{"formula": "K2ScRuO6", "sg": "Fm-3m", "xc": "r²SCAN", "density [g/cm³]": 4.206, "mean distance to the nearest neighbour [Å]": 2.092, "lattice constant a [Å]": 7.967, "mean distance from the Sc site to its 6 nearest neighbours [Å]": 2.101}
{"formula": "HgGa4Bi4Te", "sg": "R3m", "xc": "r²SCAN", "density [g/cm³]": 7.319, "mean distance to the nearest neighbour [Å]": 2.740, "lattice constant a [Å]": 4.520, "lattice constant c [Å]": 55.52, "mean distance from the Bi site to its 4 nearest neighbours [Å]": 2.762}
{"formula": "Hf2ZrNbN4", "sg": "Pmmm", "xc": "r²SCAN", "density [g/cm³]": 10.83, "mean distance to the nearest neighbour [Å]": 2.243, "lattice constant a [Å]": 3.186, "lattice constant b [Å]": 4.508, "lattice constant c [Å]": 6.374, "mean distance from the Nb site to its 6 nearest neighbours [Å]": 2.254}
{"formula": "CsTl2InBr4", "sg": "P2/m", "xc": "r²SCAN", "density [g/cm³]": 5.083, "mean distance to the nearest neighbour [Å]": 3.364, "lattice constant a [Å]": 8.357, "lattice constant b [Å]": 4.831, "lattice constant c [Å]": 8.375, "β of the conventional cell [°]": 109.4}
{"formula": "Au2HgSnS3Te", "sg": "Cm", "xc": "r²SCAN", "density [g/cm³]": 7.184, "mean distance to the nearest neighbour [Å]": 2.437, "lattice constant a [Å]": 8.801, "lattice constant b [Å]": 8.116, "lattice constant c [Å]": 7.402, "β of the conventional cell [°]": 125.0}
{"formula": "NaInSTe", "sg": "Cc", "xc": "HSE", "density [g/cm³]": 3.847, "mean distance to the nearest neighbour [Å]": 2.627, "lattice constant a [Å]": 9.600, "lattice constant b [Å]": 9.646, "lattice constant c [Å]": 7.104, "β of the conventional cell [°]": 128.7}
{"formula": "Ir3Pd3Ge2Si", "sg": "Amm2", "xc": "r²SCAN", "density [g/cm³]": 13.41, "mean distance to the nearest neighbour [Å]": 2.421, "lattice constant a [Å]": 3.698, "lattice constant b [Å]": 11.37, "lattice constant c [Å]": 6.295, "mean distance from the Ir site to its first shell of neighbours [Å]": 2.735}
{"formula": "GaAlSb2", "sg": "P21/m", "xc": "r²SCAN", "density [g/cm³]": 4.780, "mean distance to the nearest neighbour [Å]": 2.594, "lattice constant a [Å]": 7.555, "lattice constant b [Å]": 4.369, "lattice constant c [Å]": 7.590, "β of the conventional cell [°]": 109.3}
{"formula": "Ca2Mg2Au4AlGa", "sg": "C222", "xc": "r²SCAN", "density [g/cm³]": 7.960, "mean distance to the nearest neighbour [Å]": 2.756, "lattice constant a [Å]": 5.923, "lattice constant b [Å]": 12.05, "lattice constant c [Å]": 5.921, "mean distance from Al to its 8 nearest neighbours [Å]": 2.789}
{"formula": "Ga2PAs", "sg": "Pmc2_1", "xc": "r²SCAN", "density [g/cm³]": 4.747, "mean distance to the nearest neighbour [Å]": 2.383, "lattice constant a [Å]": 3.915, "lattice constant b [Å]": 6.785, "lattice constant c [Å]": 6.460, "mean distance from P to its 4 nearest neighbours [Å]": 2.371}
{"formula": "Au2Al2STeSe2", "sg": "C2", "xc": "r²SCAN", "density [g/cm³]": 6.433, "mean distance to the nearest neighbour [Å]": 2.404, "lattice constant a [Å]": 12.42, "lattice constant b [Å]": 5.917, "lattice constant c [Å]": 6.003, "β of the conventional cell [°]": 116.4}
{"formula": "RuSi2", "sg": "Fm-3m", "xc": "r²SCAN", "density [g/cm³]": 5.843, "mean distance to the nearest neighbour [Å]": 2.439, "lattice constant a [Å]": 5.633, "mean distance from the Ru site to its 8 nearest neighbours [Å]": 2.439}